First-principles data

According to BSE on r2SCAN, (SF3)(BF4) (Pnma) (element: S) has a BSE core-exciton binding energy of the first S K-edge peak of 7.4 eV and a X-ray linear dichroism (XLD) at the sulfur K edge of 2.02 Mb.